First-principles data

| formula | symmetry | method | result |
|---|---|---|---|
| rhombohedral Mg₂ScCr₃S₈ | R3̄m, #166 | a test of r2SCAN's magnetic order (no splitting calculated) | HSE06-calculated average altermagnetic (AM) splitting of opposite-spin bands 0.000 eV |
| triclinic RbAs₃O₄Cl₂ | P1, #1 | r2SCANh | ΔEf -1.38 eV atom⁻¹ |